Within r²SCAN, Mg15RuSi16O48 in Cm is found to have a shear modulus μ of 121 GPa and an elastic modulus of 307 GPa.

Within r2SCAN+rVV10, ScY7O12 in C2/c, monoclinic is found to have a K_0 of 154 GPa.

the Cu3Ti2(100) surface in P4/nmm, tetragonal was studied in r²SCAN, where its WF equals 3.87 eV.

Within r2SCAN+rVV10, CoNdH6 in R-3m, rhombohedral (remark: 4f moments left out) is found to have a total magnetic moment per atom of 0.00 Bohr magnetons per atom.